Computed values

[DD-PBE0 on r²SCAN geometries] single interstitial Mg atom in a-CaMgSi₂O₆, mean over cells' lowest sites (remark: not checked against measurements; a learned potential made the glass): transition level ε(0/+2) measured from the VBM = 5.70 eV
[r²SCAN with HSE06 band edges] bixbyite Sc₂O₃, Se replacing O (remark: an unsure finite-size correction; the host's gap may be too narrow): transition level ε(+4/+6) measured from the VBM = 0.60 eV, transition level ε(+4/+6) measured down from the CBM = 5.09 eV, transition level ε(+2/+4) measured from the VBM = 1.55 eV, transition level ε(+2/+4) measured down from the CBM = 4.15 eV
[HISS] diamond cubic Si (Fd-3m, cubic), Au on a lattice site paired with interstitial Mn, net spin 4 μB at charge 0 and 5 μB at charge -1 (remark: this method missed its lab check): transition level ε(-1/0) measured from the VBM = 0.98 eV, transition level ε(-1/0) measured down from the CBM = 0.44 eV
[r²SCAN] α-quartz SiO₂, C replacing O paired with Ge replacing Si, in its lowest form at each charge (remark: not checked against measurements): transition level ε(-1/0) measured from the VBM = 3.81 eV, dε(0/-1)/dP, referenced to the VBM = -5 meV/GPa, pressure dependence of the (0/-1) level depth below E_C, d(E_C − E_T)/dP = 98 meV/GPa
[r²SCAN] cuprite (Cu₂O), Cl replacing O paired with Cl replacing O, in its lowest form at each charge (remark: not checked against measurements): transition level ε(-1/0) measured from the VBM = 0.58 eV, dε(0/-1)/dP, referenced to the VBM = -2 meV/GPa, pressure dependence of the (0/-1) level depth below E_C, d(E_C − E_T)/dP = 20 meV/GPa
[DD-RSH-CAM] InAlP₂ (P-4m2, tetragonal), Ta replacing In (remark: spin-orbit coupling matters here, and is left out; less sure for a partly filled d or f shell; a charge may not be stable): transition level ε(-1/0) measured from the VBM = 2.32 eV, transition level ε(-1/0) measured down from the CBM = 0.06 eV
[HSE06] O interstitial defect in amorphous In₂O₃, at a site where it rests at charge 0 as a peroxide ion, with O bonded to In at 2.16 Å, In at 2.22 Å, and O bonded to In at 2.11 Å, In at 2.33 Å, In at 2.53 Å (remark: a learned potential made the glass; not checked against measurements, and a related check on crystals missed; one site in one model): transition level ε(-2/0) measured from the VBM = 1.36 eV
[r²SCAN with HSE06 band edges] MgZnO₂ (Pmc2₁, orthorhombic), interstitial Ni, an ordered alloy (remark: a lower state may be missing; less sure for a partly filled d or f shell; an unsure finite-size correction; the host's gap may be too narrow): transition level ε(+1/+2) measured from the VBM = 2.43 eV, transition level ε(+1/+2) measured down from the CBM = 1.44 eV
[DD-r²SCAN] zinc blende CdTe, missing Cd atom paired with interstitial H, in its lowest form at each charge (remark: not checked against measurements): transition level ε(-1/+1) measured from the VBM = 0.30 eV, dε(+1/-1)/dP, referenced to the VBM = -85 meV/GPa, pressure dependence of the (+1/-1) level depth below E_C, d(E_C − E_T)/dP = 168 meV/GPa
[DD-RSH-CAM] ferroelectric LiNbO₃, Bi replacing Nb (remark: spin-orbit coupling matters here, and is left out): transition level ε(-2/0) measured from the VBM = 3.65 eV, transition level ε(-2/0) measured down from the CBM = 2.54 eV
[DD-r²SCAN] alpha-Al₂O₃ (R-3c, rhombohedral), Na replacing Al, net spin 2 μB at charge 0 and 1 μB at charge -1: transition level ε(-1/0) measured from the VBM = 2.16 eV, transition level ε(-1/0) measured down from the CBM = 7.99 eV
[DD-RSH-CAM] zinc blende ZnS, Pb replacing Zn (remark: spin-orbit coupling matters here, and is left out): transition level ε(+1/+2) measured from the VBM = 1.17 eV, transition level ε(+1/+2) measured down from the CBM = 2.92 eV, transition level ε(0/+1) measured from the VBM = 1.70 eV, transition level ε(0/+1) measured down from the CBM = 2.39 eV